Simulation summary

Within r2SCAN, Al on Zr's site next to interstitial H in monoclinic ZrO2 (P21/c) (charge 0, atom: O with 3 Zr at 2.06 to 2.13 Å, 2.9 Å from the defect) is found to have a ground-state partial charge on oxygen from Bader analysis of -1.29 e and a Δq_Bader(O) relative to the pristine bulk of 0.07 e.
Within B2GP-PLYP-D3(BJ)//ωB97X-D3(BJ), the gas-phase dissociative ionization e⁻ + TaF4(SMe) → TaF4 + SMe⁺ + 2 e⁻ (remark: not checked against measurements) is found to have a thermodynamic energy threshold E_thr at 0 K of 12.49 eV.
the gas-phase reaction Ru(EtCp)(dmpd) + Si(OH)(NH2)3 → Ru(OSi(NH2)3)(EtCp) + Hdmpd (second reactant: a molecular model of a silanol on nitride; surface modeled: silicon nitride; Hdmpd: 2,4-dimethyl-1,3-pentadiene, dmpd: 2,4-dimethylpentadienyl) was studied in transition-state theory with Eckart tunneling on ωB97M-V//ωB97X-D3(BJ) (remark: not checked against measurements; part of the path wasn't followed, so the barrier may be higher), where its high-pressure-limit log₁₀(reaction efficiency per collision) at 100 °C equals -18.4, its high-pressure-limit log₁₀(reaction efficiency per collision) at 200 °C equals -16.1, its high-pressure-limit log₁₀(reaction efficiency per collision) at 300 °C equals -14.5 and its high-pressure-limit log₁₀(reaction efficiency per collision) at 400 °C equals -13.4.
TaCl5* + H* → TaCl4* + HCl* on Si-terminated TaSi2(10-12) was studied in harmonic transition-state theory on rev-vdW-DF2 (remark: this method missed its lab check on barriers), where its common logarithm of the rate constant of the forward reaction in s⁻¹ per site, at 200 °C and unit coverages equals -2.9, its common logarithm of the rate constant of the forward reaction in s⁻¹ per site, at 300 °C and unit coverages equals 0.0, its common logarithm of the rate constant of the forward reaction in s⁻¹ per site, at 400 °C and unit coverages equals 2.1 and its log10 of the reverse rate coefficient in s⁻¹ per surface site at 300 °C, for unit coverages of the reacting species equals 6.7.
Within LAK ΔSCF on r2SCAN geometries, a Ga atom (neighbours O at 1.82, 1.83, 1.83 and 1.89 Å; nearest metal In at 3.00 Å) in amorphous indium gallium zinc oxide with an atomic ratio of In:Ga:Zn = 5:1:3 (defect-free quenched configuration #3) (remark: not checked against measurements; a learned potential made the glass) is found to have a Ga 2p binding energy relative to the average for gallium in the defect-free film of -0.28 eV.
A Ga atom (bonded to 4 O at 1.82 to 1.88 Å) in amorphous indium gallium zinc oxide with an atomic ratio of In:Ga:Zn = 5:1:6 (defect-free quenched configuration #4) was studied in HSE06 on r2SCAN geometries (remark: such values missed their lab check; a learned potential made the glass), where its ⁷¹Ga C_Q equals 26.3 MHz.
Within ωB97X-D3(BJ), the gas-phase ligand exchange Ni(EtCp)2 + AlH3 → NiH(EtCp) + AlH2(EtCp) is found to have a length of the newly formed Ni–H bond in the first product of 1.54 angstrom, a MBO(Ni–H) for the new bond in the first product of 0.95, a Hirshfeld charge q(Ni) in the first product of 0.20 e, a r_Al–C (new bond in product 2) of 2.22 angstrom, a Mayer bond order between the newly bonded Al and C atoms in the second product of 1.87 and a net charge on Al in the second product from Hirshfeld population analysis of 0.39 e.
a single Cu adatom on bare GaN(10-10) was studied in transition-state theory on r2SCAN+rVV10 (remark: this method missed its lab check on barriers; a lower route may have been missed), where its site-to-site jump frequency per path along the second-easiest direction at 25 °C equals 2.8e-09 s⁻¹, its site-to-site jump frequency per path along the second-easiest direction at 100 °C equals 6.4e-05 s⁻¹, its site-to-site jump frequency per path along the second-easiest direction at 250 °C equals 5.9 s⁻¹ and its site-to-site jump frequency per path along the second-easiest direction at 400 °C equals 3400 s⁻¹.
A C atom (in C5H7O2; bonded to 3 H and C; one of 2 alike) of reacted acetylacetone (enol) (split into C5H7O2 (on Hf) and H (on O)) on bare m-HfO2(-111) surface (adsorbate coverage of 0.76 per nm²) was studied in r2SCAN+rVV10 (remark: other products may be lower), where its shortest C–H bond equals 1.09 angstrom, its longest C–H bond length equals 1.10 angstrom, its bond length d(C-C) equals 1.50 angstrom and its height relative to the topmost heavy atom of the surface before adsorption equals 2.3 angstrom.
Within HSE06-D3//r2SCAN+rVV10, aniline adsorbed on hydroxylated wurtzite ZnO(0001), with 5.6 bridging OH per nm² (coverage 0.92 per nm², intact) (remark: not checked against measurements; the slab has an unscreened polarization field; a bond of the surface opens) is found to have an adsorption energy E_ads (negative = exothermic) of -1.70 eV.
The reaction O-H* + O-Ru(EtCp)* → (O)2Ru* + EtCpH (later ligand exchange; following O-H* + Ru(EtCp)(dmpd) → O-Ru(EtCp)* + Hdmpd; the grafted Ru is bonded to one O and one OH of the surface; dmpd = 2,4-dimethylpentadienyl) on amorphous SiO2 with 4.1 OH per nm² (1.45 nm² cell) was studied in transition-state theory on ωB97M-V//r2SCAN+rVV10 (remark: r2SCAN+rVV10 missed its lab check on barriers; a spin crossing wasn't calculated; may be largely strain; one patch of a glass that a learned potential made; the products lie above the transition state), where its log10 of the rate constant in s⁻¹ at 100 °C equals -3.1, its log10 of the rate constant in s⁻¹ at 200 °C equals 0.3, its log10 of the rate constant in s⁻¹ at 300 °C equals 2.5 and its log10 of the rate constant in s⁻¹ at 400 °C equals 4.0.
Within LAK on r2SCAN geometries, an In atom (bonded to 6 O; 2.80 Å from the defect) at interstitial H (charge -1; as H on metal; nearest metals Zn at 1.6 Å, Zn at 1.8 Å, In at 2.6 Å, In at 2.8 Å and Zn at 3.2 Å) in amorphous indium zinc oxide with an atomic In:Zn ratio of 1:1 (remark: such values missed their lab check, which had only other elements; a learned potential made the glass; usually not the lowest form at this charge; includes a lasting rearrangement of the glass; the sign means little, as η is near 1) is found to have a ¹¹⁵In quadrupole coupling C_Q (eQV_zz/h) of 88 MHz.
Within rev-vdW-DF2 with spin-orbit coupling, a 5-layer stack of MoS2 in AbA CaC BcB CbC BaB stacking (stacking order: bottom → top, anions: uppercase) (remark: not checked against measurements) is found to have a calculated energy gap of 0.92 eV.
Within LAK ΔSCF on r2SCAN geometries, an In atom (neighbours O at 2.04, 2.15, 2.16, 2.23 and 2.38 Å; nearest metal Zn at 3.08 Å; 2.85 Å from the defect) at interstitial H (charge +1; as a hydroxyl; nearest metals In at 2.5 Å, Zn at 2.5 Å, Zn at 2.5 Å, Zn at 2.7 Å and In at 2.8 Å) in amorphous indium gallium zinc oxide with an atomic ratio of In:Ga:Zn = 1:1:4 (remark: not checked against measurements; a learned potential made the glass; includes a lasting rearrangement of the glass; without the cell's charged background, about 0.2 eV higher per unit of positive charge) is found to have an In 3d binding energy relative to the average for indium in the defect-free film of 0.11 eV.
Within HISS, oxygen-vacancy–hydrogen complex near the interface of an amorphous SiO2 film on amorphous InGaZnO4 (distance from interface 2 into the amorphous InGaZnO4: 0.7 Å) (remark: one site in one model; not checked against measurements) is found to have an energy released on binding a free H atom, with the defect in charge state +1 both before and after of 3.16 eV.
An unsupported (0001) film with a thickness of 0.64 nm, made of ruthenium metal (No. 194) (thickness of 3 atomic planes) was studied in RPBE on rescaled r2SCAN geometries, where its Fermi-level DOS per atom equals 1.03 states/(eV atom).
the reaction Si(CH3)3(N(CH3)2)* → Si(CH3)3* + N(CH3)2* on Mo(110) was studied in harmonic transition-state theory on RPBE//rev-vdW-DF2 (remark: a lower path, on which other bonds change too, may exist; only an estimate, as no saddle converged; the reactant is unbound in this method, so this means little), where its log10 of the forward rate constant in s⁻¹ at 200 °C equals -0.1, its log10 of the forward rate constant in s⁻¹ at 300 °C equals 2.1 and its log10 of the forward rate constant in s⁻¹ at 400 °C equals 3.6.
Within scalar-relativistic ωB97M-V, an isolated pair of neutral F and Si atoms (lowest electronic state found, head-on collision, by centre-of-mass energy) (remark: not checked against measurements) is found to have a closest-approach distance at 1000 eV of 0.3296 angstrom and a closest-approach distance at 3000 eV of 0.1987 angstrom.
Within PBE0-D3(BJ), gaseous Ti(CH2Ph)Cl3 is found to have a permanent dipole moment of 2.46 D, an E(HOMO) of -6.94 eV, a calculated H-L gap of 3.96 eV, a ZPVE of 319.9 kJ mol⁻¹, a S⦵(298 K) of 471 J/(mol K) and a harmonic IR peak position of the most intense band of 475 cm⁻¹.
An O atom (bonded to 2 Si at 1.65 to 1.66 Å with an angle of 142°; 1.7 Å from the defect's centre; 0.1 Å into the amorphous SiO2 from the Si/SiO2 interface at the channel's upper face) at a Si dangling bond (backed by two Si and one O) (charge 0; spin moment 1 μB; 0.4 Å into the Si from the Si/SiO2 interface at the channel's upper face) in a stack of dielectric stack of HfO2 on nitrided SiO2 on the (001) surface of silicon was studied in PBEsol ΔSCF on HSE06 geometries (remark: atoms' shifts narrowly missed their lab check; one small model of the interface; the mean of any spin-split line), where its O 1s BE shift vs. the mean BE inside defect-free a-SiO2 on the channel's top surface equals -0.89 eV.
a two-atom system of uncharged Ga and In in free space (most stable electronic state found within the spin-unrestricted approach) was studied in scalar-relativistic r2SCAN, where its spin-squared expectation value ⟨S²⟩ at 0.3 Å equals 2.01, its spin-squared expectation value ⟨S²⟩ at 0.35 Å equals 1.00, its spin-squared expectation value ⟨S²⟩ at 0.4 Å equals 0.00, its spin-squared expectation value ⟨S²⟩ at 0.45 Å equals 0.00, its spin-squared expectation value ⟨S²⟩ at 0.5 Å equals 0.00 and its spin-squared expectation value ⟨S²⟩ at 0.6 Å equals 0.00.
An O atom (bonded to 2 In, 1 Ga and 1 Zn; 3.91 Å from the defect) at interstitial H (charge -1; as a hydroxyl; nearest metals Ga at 2.5 Å, In at 2.6 Å, Zn at 2.8 Å, Zn at 2.9 Å and In at 3.1 Å) in amorphous-phase InGaZnO4 was studied in r2SCAN (remark: not checked against measurements; a learned potential made the glass; it may ionize in a larger cell; metals trap two of the electrons, and in HSE06 such forms are almost never as stable as charge +1; without the cell's charged background, about 0.2 eV higher per unit of positive charge; with the core hole its sign may differ), where its O 1s BE shift (initial state only) vs. mean O BE of the defect-free film equals 0.60 eV and its initial-state oxygen 1s core-electron binding energy minus that of the same atom without the defect equals 0.01 eV.
Within HSE06-D3(BJ)//r2SCAN+rVV10, the reaction N-GaEt2* + NH3 → N-GaEt(NH2)* + C2H6 (co-reactant's ligand exchange; following N-H* + GaEt3 → N-GaEt2* + C2H6; the grafted Ga is bonded to one N and one NH2 of the surface) on β-Si3N4(0001) bearing 6.0 NH2 groups and 6.0 NH groups per nm² (in-plane supercell area 1.50 nm²) (remark: r2SCAN+rVV10 missed its lab check on barriers) is found to have an activation barrier from the adsorbed state of 1.61 eV, an E_TS − E(separated reactants) of 1.16 eV and an E_b,rev from an intermediate state of 2.49 eV.
Within RPBE//r2SCAN+rVV10, the reaction N-H* + GaMe3 → N-GaMe2* + CH4 (first ligand exchange) on dimerized silicon (100)-(2×1) whose dimers each carry one hydrogen atom and one NH2 group, the latter always on the same side of the row (A_cell = 1.18 nm²) (remark: not checked against measurements) is found to have an E_ads before reaction (negative = bound) of 0.06 eV, a ΔE_rxn (separated reactants → separated products) of -0.82 eV, a ΔE (separated reactants → adsorbed products, before desorption) of -0.74 eV and a ΔE_des (gaseous product) of -0.08 eV.